Simulation summary

formula  system  method  remark  Marcus capture barrier (electron capture at charge 0) [eV]
baddeleyite-type HfO2  nitrogen-for-oxygen substitution next to a nitrogen-for-oxygen substitution (N_{O}–N_{O}), 4-fold Hf-coordinated O site (mean distance 2.20 Å) and 4-fold Hf-coordinated O site (mean distance 2.20 Å), total magnetic moment 0 μB for q = 0 and 1 μB for q = -1, metastable configuration for q = 0  r²SCAN  one charge is never the lowest (negative U); a lower electronic state was found; the carrier changes its orbital on the way; such barriers missed their lab check, and real ones can be far lower  0.02